First-principles data

a-SiO2 slab with 4.1 surface OH per nm², reaction O-[C5H10F3Si]* + Ru(EtCp)2 → O-Ru(EtCp)* + [C5H10F3Si]EtCp (Ru(EtCp)2 = bis(ethylcyclopentadienyl)ruthenium) at a full inhibitor layer of (dimethylamino)dimethyl(3,3,3-trifluoropropyl)silane (bound by SiMe2(C2H4CF3)(NMe2) + H* → SiC5H10F3* + C2H7N; 2.1 per nm²), less one molecule per cell,, 1.45 nm² cell
functional: r2SCAN+rVV10
remark: an unconfirmed saddle; one patch of a glass that a learned potential made; the slab has a lower form
TS bond length of the reacting Si–C pair: 1.94 Å
TS bond length of the reacting Ru–O pair: 2.74 Å
TS bond length of the reacting Si–O pair: 2.32 Å
reacting Ru-C distance at the transition state, shortest of 5: 2.17 Å
maximum reacting Ru-C separation at the transition state among 5: 2.60 Å

a-Al2O3 slab with 7.2 surface OH per nm², reaction O-[C3H9Si]* + ZnEt2 → O-ZnEt* + [C3H9Si]Et (ZnEt2 = diethylzinc) at a full inhibitor layer of (dimethylamino)trimethylsilane (bound by SiMe3(NMe2) + H* → SiC3H9* + C2H7N; 2.7 per nm²), 1.11 nm² cell
functional: r2SCAN+rVV10
remark: one patch of a glass that a learned potential made; the slab has a lower form
TS bond length of the reacting Si–C pair: 2.19 Å
TS bond length of the reacting Zn–O pair: 1.89 Å
TS bond length of the reacting Si–O pair: 1.80 Å
TS bond length of the reacting Zn–C pair: 2.24 Å